r2SCAN predicts that PdBaBr₆ (space group R3̄) has a theoretical energy band gap of 1.1 eV.